ferroelectric LiNbO3 (R3c), Cr on Nb's site by r²SCAN with HSE06 band edges (remark: a further charge may be stable; this method missed its lab check) → highest stable charge state 1 e, lowest stable net charge -2 e
a free-standing (001) film of 6 cation layers cut from monoclinic (P21/c) HfO2, with 2 × (O added as a peroxide) on each face per 26 Å² cell by r²SCAN+rVV10 (remark: not checked against measurements) → vertical distance from cation layer 1 to cation layer 2, counted from the surface and averaged over the upper and lower faces 2.619 Å, vertical distance from cation layer 2 to cation layer 3, counted from the surface and averaged over the upper and lower faces 2.623 Å, vertical distance from cation layer 3 to cation layer 4, counted from the surface and averaged over the upper and lower faces 2.619 Å
α-cristobalite SiO₂(101) with a surface NH₂ density of 4.9 nm⁻², band of the antisymmetric Si-N stretch of NH bonded to two Si (one mode per cell) at the reacting site after the step N-H* + SiMe3(NMe2) → N-SiMe3* + HNMe2, computational cell 1.6 nm² in area by r²SCAN+rVV10 (remark: not checked against measurements; one of several forms of this termination; the product may have lower forms) → out-of-plane IR intensity per cell 130 km/mol
Co at the coincidence interface of Mo(110) with β-Si3N4(0001), one solute atom per 1.05 nm², matched at 15:2 surface cells, rotated by 19.5°, Si3N4 strained by 3.6% and 1.5% by RPBE (remark: not checked against measurements; an idealized interface, with no sites tried inside the Si3N4) → lowest segregation energy, referenced to a substitutional site in bulk Mo (negative values favour segregation) -1.36 eV
the gas-phase dissociative ionization e⁻ + TeOBr → TeO⁺ + Br + 2 e⁻ by r²SCAN-D4//ωB97X-D3(BJ) (remark: not checked against measurements) → 0 K thermochemical threshold energy 11.62 eV
amorphous Si₃N₄ film surface with NH₂ and NH site densities of 4.3 and 4.3 nm⁻², respectively, reaction Mo(CO)6 → Mo(CO)5* + CO at a full inhibitor layer of pivalic acid (bound by tBuCOOH + NH2* → C5H9O2* + NH3; 3.4 per nm²), less one molecule per cell,, 1.16 nm² of surface per supercell by ωB97M-V//r²SCAN+rVV10 (remark: not checked against measurements; its edge-sharing tetrahedra may be unusually reactive; one patch of a glass that a learned potential made; the slab has a lower form) → transition-state energy relative to the separated reactants 0.90 eV, surface reaction barrier starting from the adsorbed state 1.56 eV, change in transition-state energy due to the inhibitor (inhibited − uninhibited, most favorable site on each) 0.33 eV, ΔE, separated reactants → adsorbed products 0.17 eV, reaction energy from the separated reactants to the separated products 0.18 eV
gas-phase reaction HfCl4 + Si(NH2)4 → Hf(NH2)Cl3 + SiCl(NH2)3, second reactant: a molecular model of an amino group; surface modeled: silicon nitride by transition-state theory with Eckart tunneling on ωB97M-V//ωB97X-D3(BJ) (remark: not checked against measurements; the pair has a much lower bound form, so the molecule may stay on the site instead; another of the model's groups binds in the highest saddle, which may lie too low; overstated, as the saddle lies below the reactants; the pair may be trapped as a complex) → log10 of the high-pressure-limit rate constant (cm³ molecule⁻¹ s⁻¹) at 100 °C -12.8, log10 of the high-pressure-limit rate constant (cm³ molecule⁻¹ s⁻¹) at 200 °C -13.5, log10 of the high-pressure-limit rate constant (cm³ molecule⁻¹ s⁻¹) at 300 °C -13.9, log10 of the high-pressure-limit rate constant (cm³ molecule⁻¹ s⁻¹) at 400 °C -14.2
perovskite compound SrTiO₃, P1̄ phase, (111) film, biaxial strain of -0.5%, a ≤ b ≤ c in pseudocubic notation by LDA (remark: the same calculation in PBEsol on the r2SCAN+rVV10 structure missed its lab check) → optical dielectric constant ε_opt (E ∥ a) 6.33, high-frequency relative permittivity ε_∞ in the b direction 6.31, ε^∞_cc 6.36
rutile TiO₂ with 1 Ti replaced by Zn and 1 oxygen vacancy in a supercell of 16 formula units, space group Cm, lowest-energy configuration sampled, fully relaxed at zero pressure, a ≤ b in the parent rutile frame by LDA (remark: not checked against measurements; the cell is polar, so this may be a frozen ferroelectric's response; undoped rutile TiO2 comes out much too soft; includes local shifts around the defects) → ionic polarisation using formal charges 8.3 μC/cm2
reaction Ti(N(CH3)2)4* → Ti(CH3NCH2)(N(CH3)2)3* + H* on Si-terminated C54-TiSi2(111) by harmonic transition-state theory on RPBE//rev-vdW-DF2 (remark: the barrier may be too low, as DFT didn't follow the whole path; the reactant is unbound in this method, so this means little) → log10 of the forward rate constant in s⁻¹ at 200 °C -1.0, log10 of the forward rate constant in s⁻¹ at 300 °C 1.3, log10 of the forward rate constant in s⁻¹ at 400 °C 3.0
the reaction HCHO* → CH2* + O* on RuAl(100) by non-spin-polarized r²SCAN+rVV10//rev-vdW-DF2 in VASP (remark: the same calculation in rev-vdW-DF2 missed its lab check; these minima needn't be the lowest) → forward E_b with the local minimum just ahead of the TS on the path as initial state 0.858 eV, reverse E_a from the product-side minimum next to the TS 1.402 eV
Pt(111) with 3.7 F/nm² on the terrace, etch step *PtF + *F → PtF2(g) (the Pt is an adatom, and takes F from the terrace), periodic surface cell, 1.07 nm² in area by r²SCAN+rVV10 (remark: not checked against measurements; its electronic state is in doubt; the open-shell product is less sure) → reaction energy to the separated products 2.68 eV, desorption energy of the gaseous product relative to its most stable adsorbed state found 3.09 eV
bare TiN(100), tetrakis(dimethylamido)zirconium adsorbed, 1.16 nm² cell, gas at 10 Pa by transition-state theory on r²SCAN+rVV10 (remark: not checked against measurements) → log10 of the equilibrium fractional coverage by the intact molecule at 250 °C, ignoring reactions 0.0
gaseous MgCp(NCO), name: (cyclopentadienyl)(isocyanato)magnesium by ωB97M-V//ωB97X-D3(BJ) (remark: not checked against measurements) → VIE 9.34 eV, IE_ad 8.88 eV, electron affinity E(optimized neutral) − E(optimized anion) 0.28 eV, vertical electron detachment energy of the anion 1.12 eV
Σ7 (321)[-111] symmetric tilt grain boundary in fcc Al, tension normal to the boundary at 0 K, lateral lattice fixed, 52-site bicrystal, minimum width 4.9 Å, boundary spacing 14 Å, 450 eV cutoff by GGA-PBEsol (remark: not checked against measurements; usually a few % past an instability) → ideal tensile strength σ_max (peak normal stress) 9.6 GPa
the gas-phase ion-pair formation e⁻ + WH3 → WH2⁺ (rearranged) + H⁻ + e⁻ by r²SCAN-D4//ωB97X-D3(BJ) (remark: not checked against measurements) → 0 K thermochemical threshold energy 10.63 eV
a free-standing (101) film of 6 cation layers cut from polar orthorhombic (Pca21) ZrO2, polar axis c, with 1 × (OH⁻ added on the positive face and H⁺ added on the negative face) per 37 Å² cell by one-shot HSE06 on r²SCAN+rVV10 orbitals and geometries (remark: this method missed its lab check; sensitive to the arrangement of H; the k-mesh can miss a band edge) → bulk-referenced ionization potential of the positively polarized surface 7.01 eV, ionisation energy I from bulk E_v at the surface with negative bound charge 7.02 eV
reaction TiCpCl* → TiCl* + (Cp)* on Al-terminated γ-TiAl(110) by harmonic transition-state theory on RPBE//rev-vdW-DF2 (remark: may include the slab's own magnetism; the saddle has no imaginary mode on a rigid slab) → log10 of the forward rate constant in s⁻¹ at 200 °C -3.7, log10 of the forward rate constant in s⁻¹ at 300 °C -0.7, log10 of the forward rate constant in s⁻¹ at 400 °C 1.4
aqueous conversion of [Cu(C6H6NO6)(H2O)]²⁻ (roughly tetrahedral, singlet, ligand bound by 1 amine N and 2 carboxyl O) to [Cu(C6H6NO6)]²⁻ (tetrahedral, singlet, ligand bound by 1 amine N and 3 carboxyl O), balanced by liquid water; ligand, in any protonation state: nitrilotriacetate by ωB97M-V/SMD//B3LYP-D4 with no outer waters (remark: not checked against measurements) → ΔG° at 25 °C 0.4 kJ mol⁻¹
P42/nmc tetragonal ZrO₂ containing 25% tin on the metal sites, fully relaxed, single Zr₂₄Sn₈O₆₄ SQS by r²SCAN+rVV10 (remark: this method missed its lab check; the tetragonal cell is distorted, and is tetragonal only on average; linear only in small fields) → ε_r^S (static, mean) 43.8, lowest principal static κ at fixed strain 17.8, intermediate principal component of the static permittivity tensor (clamped) 47.4, highest principal static relative permittivity at constant strain 66.2
gas-phase reaction Rh(thd)(CO)2 → Rh(CO)2 + thd, thd: 2,2,6,6-tetramethyl-3,5-heptanedionato by a collision-limit estimate on CCSD(T)//PBE0-D3(BJ) (remark: not checked against measurements) → common logarithm of an upper bound on the high-pressure-limit rate constant in s⁻¹ at 200 °C -25.4, common logarithm of an upper bound on the high-pressure-limit rate constant in s⁻¹ at 300 °C -17.1, common logarithm of an upper bound on the high-pressure-limit rate constant in s⁻¹ at 400 °C -11.2
amorphous In-Ga-Zn-O (In:Ga:Zn = 2:1:1), Ga atom (bonded to 4 O; 3.83 Å from the defect) at an O vacancy holding one H (charge +1; as H on metal; the missing O was bonded to 2 In and 2 Zn; nearest metals Zn at 2.0 Å, In at 2.2 Å, In at 2.2 Å, Zn at 2.5 Å and Zn at 3.5 Å) by LAK on r²SCAN geometries (remark: such values missed their lab check; a learned potential made the glass) → ⁷¹Ga quadrupolar coupling constant C_Q -19.8 MHz
MoOCl₄ on the 2×1 reconstructed Si(100) surface terminated by one H per dimer atom, molecular adsorbate, areal density 0.85 nm⁻² by r²SCAN+rVV10 (remark: partly dissociated, with a bond stretched by over 18%; at best metastable, as a reacted form is lower in r2SCAN+rVV10; a bond of the surface opens) → energy cost of deforming the surface to its adsorbed geometry 2.42 eV, molecular deformation energy on adsorption 2.24 eV, interaction energy of the strained adsorbate and surface in the distortion/interaction analysis -5.94 eV, E_ads,nl (nonlocal dispersion part of the adsorption energy) -0.35 eV, adsorption-induced change in zero-point energy 0.01 eV, highest adsorbate harmonic frequency 793 cm^-1
gas-phase dissociative ionization e⁻ + Si(O)HMe → Si(O)Me + H⁺ + 2 e⁻ by CCSD(T)//ωB97X-D3(BJ) (remark: not checked against measurements) → 0 K thermochemical threshold energy 17.19 eV
two-step (AB) thermal ALD of Ir on single-crystal Ir(111), A = IrCl(CO)₃, B = Si₂H₆, doses: 10 Pa for 2 s then 100 Pa for 10 s, with 5 s purges by a mean-field microkinetic model on optB88-vdW//rev-vdW-DF2 (worse than guessing on published processes) (remark: this model missed its lab check; the model has no sink for the precursor's carbon, so any that stays limits growth; some by-products' volatility is assumed; unlimited, CVD-like growth from an endless supply of gas) → net per-cycle Ir growth at 200 °C 48 atoms/nm², net per-cycle Ir growth at 300 °C 83 atoms/nm², net per-cycle Ir growth at 400 °C 2000 atoms/nm²
CH₂CH* dissociation to CH₂C* + H* over Si-terminated TiSi(210) (lattice constants b < c < a) by optB88-vdW//rev-vdW-DF2 (remark: the same calculation in rev-vdW-DF2 missed its lab check) → reaction barrier measured from the adsorbed reactant 0.88 eV
amorphous In-Ga-Zn-O (In:Ga:Zn = 4:1:1), In atom (bonded to 5 O; 3.52 Å from the defect) at interstitial H (charge -1; as a hydroxyl; nearest metals In at 2.3 Å, Zn at 2.4 Å, In at 2.6 Å, In at 2.7 Å and In at 3.4 Å) by HSE06 on r²SCAN geometries (remark: such values missed their lab check, which had only other elements; a learned potential made the glass; it may ionize in a larger cell; metals trap two of the electrons, and in HSE06 such forms are almost never as stable as charge +1; includes a lasting rearrangement of the glass) → ¹¹⁵In NMR quadrupolar coupling parameter C_Q -109 MHz
w-Al₀.₈₃Sc₀.₁₇N:Gd with Gd at 8.33% of cation sites, zero external stress, single Al₃₆Sc₈Gd₄N₄₈ SQS cell, concerted ferroelectric switching via layered hexagonal geometry by r²SCAN+rVV10 (remark: this method missed its lab check; real films switch at far lower fields) → E_c,int from the path's maximum slope, forward direction 21.2 MV/cm, intrinsic E_c from the steepest slope of the path (backward) 21.3 MV/cm
chlorine-assisted abstraction N₂H₄* + Cl* → NH₂NH* + HCl* on Rh(111) precovered with 4.0 Cl per nm², slab area 1.01 × 10⁻¹⁴ cm² per cell by rev-vdW-DF2 (remark: this method missed its lab check on clean surfaces' barriers) → activation energy relative to the separately adsorbed reactants 1.31 eV, transition-state destabilisation relative to the clean surface, both energies referenced to the gas (positive = less stable) 0.09 eV
fluorinated monoclinic HfO₂(1̄11) surface at a F coverage of 18.3 nm⁻², reaction Hf* + 4 F* + 4 HBr(g) → Hf vacancy + HfBr4(g) + 4 HF(g) at a top Hf atom (originally bonded to already come out onto the surface, 6.3 Å from its site, and has 6 F), rebuilt surface, 1.31 nm² simulation cell by rev-vdW-DF2//r²SCAN+rVV10 (remark: r2SCAN+rVV10 missed its lab check on which materials etch; the surface has many rebuilt forms, and lower ones may exist; the surface is metastable, as it has a lower form) → net reaction energy per atom removed 3.12 eV
Zr4Al3 (P6/mmm) by HSE06 (remark: not checked against measurements) → ρ₀λ product along a (constant mean free path approximation) 26.5 ×10⁻¹⁶ Ω m², (ρ₀λ)_c, constant mean free path 12.5 ×10⁻¹⁶ Ω m², product of bulk resistivity and electron mean free path, averaged over current directions, with constant mean free path 19.3 ×10⁻¹⁶ Ω m²
low-density a-InGaZnO₄ (ρ = 5.53 g/cm³), O atom (bonded to 2 Ga and 1 Zn; to 1 In, 2 Ga and 1 Zn without the defect; 2.53 Å from the defect) at interstitial H (charge -1; as a hydroxyl; nearest metals Zn at 2.4 Å, Ga at 2.5 Å, In at 2.5 Å, In at 2.8 Å and Ga at 3.2 Å) by r²SCAN (remark: not checked against measurements; a learned potential made the glass; metals trap two of the electrons, and in HSE06 such forms are almost never as stable as charge +1; includes a lasting rearrangement of the glass; without the cell's charged background, about 0.2 eV higher per unit of positive charge; with the core hole its sign may differ) → initial-state oxygen 1s core-electron binding energy minus its mean value in the film without defects 0.10 eV, defect-induced initial-state shift in the O 1s binding energy of the same atom -0.58 eV